formula; symmetry; functional; reflectance (450 nm) [%]; reflectance (550 nm) [%]; reflectance (633 nm) [%]; reflectance (650 nm) [%]
Co3Ru; P-6m2; DFT (r2SCAN); 70; 71; 73; 73